First-principles data

monoclinic Y₂S₂Se (C2/m) | SCAN (remark: doubtful: it includes the strain energy of another functional's geometry) | energy relative to the Immm ordering 23.51 meV/atom
CaO2 (I4/mmm), at 4 GPa | DFT-HSE06 | length of lattice vector a 3.257 Å | lattice parameter c 6.578 Å | crystal density 3.429 g/cc | nearest-neighbor distance averaged over all atoms 1.789 Å | shortest Ca–neighbor distance in the first coordination shell 2.418 Å | longest Ca bond length in the first coordination shell 2.552 Å [lab value: CaO2 (C11, I4/mmm) at ambient pressure: a = 3.54, c = 5.91 Å; CaO2 (I4/mmm) at ambient pressure: density 3.23 g/cm³]
trigonal LuScSe₂ (P3̄m1) | PET-OMat-S (machine-learned potential) | cell volume per atom 21.6 Å^3/atom
TiMo4In (F-43m) | r2SCAN+rVV10 | D(E) averaged from about 0.2 eV below to about 0.2 eV above EF 0.812 states/eV per atom
cubic W₃Pt (Pm3̄n), lattice parameters set to V₃Pt values | SCAN (remark: doubtful) | D(E) averaged from about 0.2 eV below to about 0.2 eV above EF 0.733 states/eV per atom
tetragonal ZrRuCoGa (P4̄2m) | WC (remark: doubtful) | maximum local spin moment 0.263 μB
tetragonal Ba₄CuAgAu₂O₈ (I4/mmm), at 7.5 gigapascals | DFT-r2SCAN | ΔV/V -7.916 %
tetragonal InGaSb₂ (P4/mmm), +3% uniaxial strain parallel to [110] | DFT-PBEsol | D(E) averaged from about 0.2 eV below to about 0.2 eV above EF 0.580 states/eV per atom | average Fermi velocity 8.611 10⁵ m/s
tetragonal Sc₅GaTe₄ (I4/m) | PET-OMat-S (machine-learned potential) | single-crystal elastic constant C44 20.23 GPa | Poisson's ratio (Voigt–Reuss–Hill average) 0.285 | longitudinal sound speed in the polycrystalline material 4.288 km s⁻¹ | transverse elastic wave velocity in the polycrystal 2.351 km s⁻¹ | elastic-constant Debye temperature TD 266.9 K
TaMoC2 (P-6m2) | DFT-HSE06 | D(E) averaged from about 0.2 eV below to about 0.2 eV above EF 0.383 states/eV per atom | average Fermi velocity 4.551 10⁵ m/s | G_VRH 204.6 GPa | Hill-averaged Young's modulus 513.6 GPa | single-crystal elastic constant C11 599.9 GPa | single-crystal elastic constant C12 236.5 GPa
rhombohedral Zr₅Sn₂C₃ (R3̄m), lattice parameters set to Zr₅Zn₂C₃ values | r2SCAN+SOC | computed electronic band gap 0.00 eV
monoclinic Co₃CuNi₄ (Cm), (001) biaxial strain, ε = +1.5% | EAM (force field) | E(ε) − E(0) 4.876 meV/atom | average in-plane stress (tensile positive) 4.536 GPa